Simulation summary

## amorphous SiO2 with 4.1 OH per nm², reaction O-H* + MoF6 → O-MoF5* + HF at a full inhibitor layer of (dimethylamino)trimethylsilane (bound by SiMe3(NMe2) + H* → SiC3H9* + C2H7N; 2.8 per nm²), 1.45 nm² cell, gas at 10 Pa
transition-state theory on r2SCAN+rVV10 results
remark: not checked against measurements; one patch of a glass that a learned potential made; the slab has a lower form; with estimated vibrations
log10 of the net turnover frequency in s⁻¹ at 250 °C, neglecting competing reactions: -13.8
log10 of the net turnover frequency in s⁻¹ at 400 °C, neglecting competing reactions: -10.6
log10 of the net turnover frequency in s⁻¹ at 550 °C, neglecting competing reactions: -8.4